Simulation summary

With DFT (r2SCAN), we obtain for an O atom (bonded to 4 In; 2.64 Å from the defect) at an O vacancy with one H 3.3 Å away (charge -1; as H on metal; the missing O was bonded to 3 In and 1 Zn; the metals nearest to the vacant site are In at 1.8 Å, In at 1.9 Å, In at 2.0 Å, In at 3.4 Å and In at 3.5 Å) in amorphous InZnO_x (In/Zn = 2/1) (remark: such values missed their lab check; a learned potential made the glass; metals trap two of the electrons, and in HSE06 such forms are almost never as stable as charge +1) a NQCC C_Q for ¹⁷O of -1.03 MHz and a quadrupolar asymmetry of 0.21. Calculations on gaseous SiH(NH2) (name: amidohydridosilicon) with binary-encounter-Bethe (BEB) theory on G0W0 levels//ωB97X-D3(BJ) (remark: this method missed its lab check) yield a peak value of the total electron ionisation cross-section Q_ion of 7.04 Å². With r2SCAN+rVV10//rev-vdW-DF2, we obtain for the reaction MoO2I2* + B* → MoO2I* + BI* on Mo(110) precovered with 23.2 B per nm² (1.12 nm² surface supercell) (remark: the same calculation in rev-vdW-DF2 missed its lab check on clean surfaces' barriers; the path may rise further; only an estimate, as no saddle converged) an activation barrier from reactants adsorbed at infinite separation of 0.69 eV. With r2SCAN with HSE06 band edges, we obtain for interstitial O in zinc-blende ZnSe (F-43m) (in the growth that favours it most, with chemical potentials relative to the elements of -1.58 eV for O) (remark: a lower state may be missing; not checked against measurements) a charge-state +1 formation energy (EF at the VB maximum) of 1.68 eV. Calculations on an interstitial fluorine atom in cubic Mg3CdTe4 (#215) (alloy with an ordered atomic arrangement) with DD-RSH-CAM yield a nearest-neighbour F–Mg distance, charge state +1 of 1.89 angstrom and a nearest-neighbour F–Mg distance, charge state -1 of 2.05 angstrom. Calculations on one impact of a neutral 50 eV Ar atom on reconstructed amorphous SiO2 with F (along the surface normal, projectile path 0.81 Å from F at the top and 1.47 Å from Si 1.3 Å down from the top, 0 K slab, depths from the highest atom of the host, negative above it) with r2SCAN molecular dynamics (remark: the total energy wasn't well conserved; one trajectory, not a mean; a learned potential made the glass) yield a potential energy change ΔV at 0.8 fs along the trajectory of 0.00 eV, a potential energy change ΔV at 5 fs along the trajectory of 0.14 eV, a potential energy change ΔV at 9.2 fs along the trajectory of 1.73 eV, a potential energy change ΔV at 13.6 fs along the trajectory of 9.86 eV, a potential energy change ΔV at 16.6 fs along the trajectory of 13.89 eV and a potential energy change ΔV at 18.9 fs along the trajectory of 12.31 eV. With DFT-PBEsol, we obtain for the band of the Hf-Cl stretch of Cl bonded to Hf (one mode per cell) at the reacting site after the step HfCl4 → HfCl3* + Cl* on clean β-Ga2O3(010) surface (1.4 nm² supercell) (remark: such values missed their lab check in r2SCAN+rVV10; other bonds also changed, which the equation doesn't show; the product may have lower forms) a harmonic vibrational frequency of 388 cm^-1. With r2SCAN with HSE06 band edges, we obtain for Mn on Si's site in HfSiO4 (I41/amd) (remark: less sure for a partly filled d or f shell; the host's gap may be too narrow; this method missed its lab check) a double donor level (+2/+1) above Ev of 0.64 eV, a double donor level (+2/+1) below Ec of 6.60 eV, a donor level (+1/0) above Ev of 2.20 eV, a donor level (+1/0) below Ec of 5.04 eV, an acceptor level (0/-1) above Ev of 3.41 eV and an acceptor level (0/-1) below Ec of 3.84 eV. With PBEsol on HSE06 geometries, we obtain for a zirconium–hafnium defect pair (Zr_Al–Hf_Al) in wurtzite AlN (charge +1, spin 1/2, about C1 symmetry, nucleus: Al with 4 N at 1.88 to 1.90 Å, 5.43 Å from the atom with the most spin, mean of 2 alike) (remark: the isotropic part lacks core polarization) a ²⁷Al isotropic hyperfine coupling constant of 15.2 MHz and a ²⁷Al dipolar hyperfine coupling b (A∥ = a_iso + 2b) of 0.68 MHz. Calculations on fluorine diffusion along the CSL heterointerface of Cu(111) and N-terminated TaN(0001) in the WC structure (4:3 coincidence cell, rotation angle 30°, TaN strained by -0.6% and -0.6%) with RPBE (remark: the same calculation in r2SCAN missed its lab check; an idealized interface) yield a migration energy of the F–vacancy pair on Cu sites along [-101] of 0.63 eV and a migration energy of the F–vacancy pair on Cu sites along [1-21] of 0.63 eV. Calculations on the reaction P=O + H2 → P(H)-OH of one molecule with one P=O bond in P2O5-SiO2 glass with an atomic ratio Si:P of 8:1 (model composition Si32P4O74) (at one 1.45 Å bond picked as typical, with the attacked P bonded to O at 1.45, O at 1.55, O at 1.58 and O at 1.58 Å, and the double bond's O to 1 P, at the transition state) with r2SCAN+rVV10 (remark: the glass is a bond-switching model) yield an imaginary wavenumber ν̃‡ with the spectator glass atoms fixed of 1527 cm^-1, an interatomic distance of the attacked P from the double-bond O of 1.54 angstrom, a distance between the attacked P and the attacking H of the molecule of 1.80 angstrom, a r(attacking H···transferred H) of 1.09 angstrom and a d(O_double bond–H_transferred) of 1.21 angstrom. Calculations on a Zn atom (bonded to 4 O; 3.15 Å from the defect) at interstitial H (charge -1; as a hydroxyl; nearest metals Zn at 2.4 Å, Zn at 2.5 Å, Zn at 2.5 Å, Zn at 2.5 Å and In at 3.1 Å) in amorphous In-Zn oxide (In:Zn = 1:2) with HSE06 on r2SCAN geometries (remark: such values missed their lab check; a learned potential made the glass; it may ionize in a larger cell; metals trap two of the electrons, and in HSE06 such forms are almost never as stable as charge +1; includes a lasting rearrangement of the glass) yield a C_Q (e²qQ/h) of ⁶⁷Zn of -14.6 MHz. With DFT (r2SCAN), we obtain for Pmc2₁ MgZnO2 with an Al-for-Zn substitution level of 3.12% (6.6×10²⁰ cm⁻³) (atomically ordered alloy, neutral dopants on a regular lattice, r2SCAN cell of the dopant-free crystal, SOC off) (remark: not checked against measurements) a ΔE on doping of the lowest split VBM level of -0.068 eV, a share of the valence-band-edge spectral weight in the lowest split level of 29 %, a change in energy with doping of the next-to-lowest level arising from valence band edge splitting of 0.036 eV and a spectral weight w of the second-lowest-lying state split from the VB edge of 60 %. Calculations on a C atom (in C3H9Si; bonded to 3 H and Si; one of 3 alike) of reacted SiMe3Cl (split into C3H9Si (on O) and Cl (on Al)) on hydroxylated α-Al2O3(0001), with 5.1 terminal OH and 5.1 bridging OH per nm² (coverage 0.73 per nm²) with r2SCAN ΔSCF on r2SCAN+rVV10 geometries (remark: not checked against measurements; other products may be lower) yield a C 1s BE shift referenced to C attached to 3 H and one Si in chlorotrimethylsilane vapor of 0.31 eV, an initial state contribution to the C 1s XPS shift relative to C bonded to 3 H and Si in SiMe3Cl vapour of 1.03 eV and a screening contribution to the C 1s binding-energy shift relative to C bonded to 3 H and Si in chlorotrimethylsilane vapour of -0.72 eV. Calculations on O-site vacancy in 1:1 In:Ga amorphous oxide (cation atomic ratio) (O site with 3 In + 1 Ga neighbours, averaged over 5 sites, EF = CBM, ½O2 reference) with hybrid DFT (HSE06) (remark: a learned potential made the glass; not checked against measurements) yield a formation energy in charge state +2 of 3.16 eV. With rev-vdW-DF2, we obtain for Ir in place of one Zr atom 4.3 Å below the Si-terminated ZrSi2(021) surface (axes c < a < b) a height of Ir relative to the top atomic plane of the clean surface of -4.56 angstrom, an Ir displacement from the ideal lattice site of 0.60 angstrom, a distance from the iridium atom to its nearest silicon neighbor of 2.45 angstrom, a Bader charge on Ir of -1.27 e and a maximum host-atom displacement of 0.28 angstrom. With rev-vdW-DF2, we obtain for the reaction Ru(C2H5)Cp(CO)* → Ru(C2H5)(CO)* + (Cp)* on Ru(10-11) (remark: this method missed its lab check; a bond is so stretched that an adsorbate may be little more than its pieces; only an estimate, as no saddle converged) an ETS − EIS, with the adsorbed reactant as initial state of 0.10 eV. Calculations on a 5-atom Zn cluster on monolayer 1T-SnS2 (lowest form found, unreacted with the surface) with rev-vdW-DF2 (remark: the same calculation in r2SCAN+rVV10 missed its lab check; rests on an intact structure that is metastable against reacting with the surface; the flat form isn't level) yield an excess energy per atom relative to the bulk metal of 0.53 eV, a per-atom atomization energy of the supported cluster, to free atoms and the bare surface of 0.57 eV and a reaction energy for dissociation into adsorbed fragments of 3 and 2 atoms of -0.22 eV. With DFT (r2SCAN), we obtain for an In atom (bonded to 6 O; 3.48 Å from the defect) at an O vacancy holding one H (charge -1; as H on metal; the missing O was bonded to 2 In and 2 Ga; nearest metals In at 1.9 Å, Ga at 1.9 Å, Ga at 2.1 Å, In at 2.6 Å and Ga at 3.5 Å) in amorphous InGaO_x (In/Ga = 2/1) (remark: such values missed their lab check, which had only other elements; a learned potential made the glass; metals trap two of the electrons, and in HSE06 such forms are almost never as stable as charge +1) a ¹¹⁵In nuclear quadrupole coupling constant (C_Q) of -250 MHz and a quadrupolar asymmetry of 0.65. With optB88-vdW//rev-vdW-DF2, we obtain for adsorbed Al(C2H5)I2 → adsorbed Al(C2H5)I + adsorbed I on θ-CuAl2(101) with Al/Cu termination (remark: this method puts whole depositions too far uphill) a reaction energy for separately adsorbed reactants and products of -0.05 eV. Calculations on a Ti atom (bonded to 4 F, and to N of the surface) of intact adsorbed TiF4 on bare TiN(100) surface (coverage 0.86 × 10¹⁴ cm⁻²) with r2SCAN ΔSCF on r2SCAN+rVV10 geometries (remark: its lab check passed, but had no case like this; less sure for a transition metal in a compound) yield a Ti 2p3/2 core-level shift with respect to the substrate line of 0.70 eV, a ΔBE_initial(Ti 2p3/2) vs. substrate peak of 0.99 eV and a Ti 2p3/2 final-state shift vs. the substrate line of -0.29 eV. Calculations on an In atom (bonded to 5 O; to 6 O without the defect; 3.85 Å from the defect) at interstitial H (charge -1; as H on metal; nearest metals Ga at 1.5 Å, Ga at 1.9 Å, Ga at 2.8 Å, In at 3.0 Å and Ga at 3.1 Å) in amorphous InGaO_x (In/Ga = 1/2) with LAK on r2SCAN geometries (remark: such values missed their lab check, which had only other elements; a learned potential made the glass; usually not the lowest form at this charge) yield a ¹¹⁵In nuclear quadrupole coupling constant (C_Q) of -267 MHz. Calculations on a vacancy–aluminum defect pair (v_Zn–Al_Ga) in monoclinic InGaZnO4 (#10) (ordered cations, spin moment of 1 μB in the +1 charge state and 0 μB in the 0 charge state) with HISS (remark: one charge is never the lowest (negative U); this method missed its lab check) yield a donor level (+1/0) above Ev of 1.83 eV and a donor level (+1/0) below Ec of 2.21 eV. Calculations on a Zn atom (neighbours O at 1.89, 1.98, 2.01 and 2.48 Å; nearest metal Ga at 2.90 Å; 3.95 Å from the defect) at interstitial H (charge +1; as a hydroxyl; nearest metals Ga at 2.4 Å, Zn at 2.6 Å, Zn at 2.6 Å, Ga at 2.8 Å and Zn at 3.1 Å) in amorphous InGaZnO_x (In/Ga/Zn molar ratio 1/3/6) with HSE06 ΔSCF on r2SCAN geometries (remark: not checked against measurements; a learned potential made the glass; without the cell's charged background, about 0.2 eV higher per unit of positive charge) yield a Zn 2p core-level shift (CLS) from the mean Zn binding energy in the pristine film of 1.04 eV.